Calculated properties

scalar-relativistic r²SCAN gives an isolated pair of neutral Ne and Sn atoms (lowest electronic state found, the interaction energy over the bare nuclei's repulsion) (remark: not checked against measurements) a ratio of the interatomic potential to the unscreened nuclear Coulomb repulsion at 1.8 Å of 0.000629, a ratio of the interatomic potential to the unscreened nuclear Coulomb repulsion at 2 Å of 0.000306, a ratio of the interatomic potential to the unscreened nuclear Coulomb repulsion at 2.2 Å of 0.000143, a ratio of the interatomic potential to the unscreened nuclear Coulomb repulsion at 2.4 Å of 6.11e-05, a ratio of the interatomic potential to the unscreened nuclear Coulomb repulsion at 2.6 Å of 2.04e-05 and a ratio of the interatomic potential to the unscreened nuclear Coulomb repulsion at 2.8 Å of 1.51e-06.
scalar-relativistic r²SCAN predicts that an isolated Zr⁰–Sn⁰ atom pair (lowest electronic state found, interaction energy divided by the bare nuclear Coulomb repulsion) (remark: not checked against measurements) has a ratio of the interatomic potential to the unscreened nuclear Coulomb repulsion at 0.3 Å of 0.121, a ratio of the interatomic potential to the unscreened nuclear Coulomb repulsion at 0.35 Å of 0.0973, a ratio of the interatomic potential to the unscreened nuclear Coulomb repulsion at 0.4 Å of 0.0765, a ratio of the interatomic potential to the unscreened nuclear Coulomb repulsion at 0.45 Å of 0.0612, a ratio of the interatomic potential to the unscreened nuclear Coulomb repulsion at 0.5 Å of 0.0502 and a ratio of the interatomic potential to the unscreened nuclear Coulomb repulsion at 0.6 Å of 0.0348.
scalar-relativistic r²SCAN gives an isolated Si⁰–Rb⁰ atom pair (lowest electronic state found, interaction energy divided by the bare nuclear Coulomb repulsion) (remark: not checked against measurements) a ratio of the interatomic potential to the unscreened nuclear Coulomb repulsion at 1.8 Å of 0.00133, a ratio of the interatomic potential to the unscreened nuclear Coulomb repulsion at 2 Å of 0.000695, a ratio of the interatomic potential to the unscreened nuclear Coulomb repulsion at 2.2 Å of 0.000306, a ratio of the interatomic potential to the unscreened nuclear Coulomb repulsion at 2.4 Å of -0.000100 and a ratio of the interatomic potential to the unscreened nuclear Coulomb repulsion at 2.6 Å of -0.000389.
scalar-relativistic r²SCAN gives an isolated pair of neutral He and Rb atoms (lowest electronic state found, the interaction energy over the bare nuclei's repulsion) (remark: not checked against measurements) a ratio of the interatomic potential to the unscreened nuclear Coulomb repulsion at 0.3 Å of 0.185, a ratio of the interatomic potential to the unscreened nuclear Coulomb repulsion at 0.35 Å of 0.156, a ratio of the interatomic potential to the unscreened nuclear Coulomb repulsion at 0.4 Å of 0.133, a ratio of the interatomic potential to the unscreened nuclear Coulomb repulsion at 0.45 Å of 0.113, a ratio of the interatomic potential to the unscreened nuclear Coulomb repulsion at 0.5 Å of 0.0957 and a ratio of the interatomic potential to the unscreened nuclear Coulomb repulsion at 0.6 Å of 0.0687.
scalar-relativistic r²SCAN gives an isolated B⁰–Si⁰ atom pair (lowest electronic state found, interaction energy divided by the bare nuclear Coulomb repulsion) (remark: not checked against measurements) a ratio of the interatomic potential to the unscreened nuclear Coulomb repulsion at 0.7 Å of 0.0543, a ratio of the interatomic potential to the unscreened nuclear Coulomb repulsion at 0.8 Å of 0.0405, a ratio of the interatomic potential to the unscreened nuclear Coulomb repulsion at 0.9 Å of 0.0305, a ratio of the interatomic potential to the unscreened nuclear Coulomb repulsion at 1 Å of 0.0225, a ratio of the interatomic potential to the unscreened nuclear Coulomb repulsion at 1.1 Å of 0.0158 and a ratio of the interatomic potential to the unscreened nuclear Coulomb repulsion at 1.2 Å of 0.0103.
scalar-relativistic r²SCAN predicts that an isolated H⁰–Ne⁰ atom pair (lowest electronic state found, interaction energy divided by the bare nuclear Coulomb repulsion) (remark: not checked against measurements) has a ratio of the interatomic potential to the unscreened nuclear Coulomb repulsion at 0.05 Å of 0.742, a ratio of the interatomic potential to the unscreened nuclear Coulomb repulsion at 0.07 Å of 0.671, a ratio of the interatomic potential to the unscreened nuclear Coulomb repulsion at 0.1 Å of 0.585, a ratio of the interatomic potential to the unscreened nuclear Coulomb repulsion at 0.125 Å of 0.524, a ratio of the interatomic potential to the unscreened nuclear Coulomb repulsion at 0.15 Å of 0.469 and a ratio of the interatomic potential to the unscreened nuclear Coulomb repulsion at 0.2 Å of 0.372.
scalar-relativistic r²SCAN predicts that an isolated Cs⁰–Hf⁰ atom pair (lowest electronic state found, interaction energy divided by the bare nuclear Coulomb repulsion) (remark: not checked against measurements; lacks spin-orbit coupling, which matters here) has a ratio of the interatomic potential to the unscreened nuclear Coulomb repulsion at 2 Å of 0.000239, a ratio of the interatomic potential to the unscreened nuclear Coulomb repulsion at 2.2 Å of 0.000116, a ratio of the interatomic potential to the unscreened nuclear Coulomb repulsion at 2.4 Å of 4.83e-05, a ratio of the interatomic potential to the unscreened nuclear Coulomb repulsion at 2.6 Å of 1.03e-05, a ratio of the interatomic potential to the unscreened nuclear Coulomb repulsion at 2.8 Å of -1.22e-05 and a ratio of the interatomic potential to the unscreened nuclear Coulomb repulsion at 3 Å of -2.56e-05.
scalar-relativistic r²SCAN predicts that an isolated Ga⁰–Mo⁰ atom pair (lowest electronic state found, interaction energy divided by the bare nuclear Coulomb repulsion) (remark: not checked against measurements) has a ratio of the interatomic potential to the unscreened nuclear Coulomb repulsion at 1.3 Å of 0.00270, a ratio of the interatomic potential to the unscreened nuclear Coulomb repulsion at 1.4 Å of 0.00187, a ratio of the interatomic potential to the unscreened nuclear Coulomb repulsion at 1.5 Å of 0.00127, a ratio of the interatomic potential to the unscreened nuclear Coulomb repulsion at 1.6 Å of 0.000852, a ratio of the interatomic potential to the unscreened nuclear Coulomb repulsion at 1.8 Å of 0.000349 and a ratio of the interatomic potential to the unscreened nuclear Coulomb repulsion at 2 Å of 7.36e-05.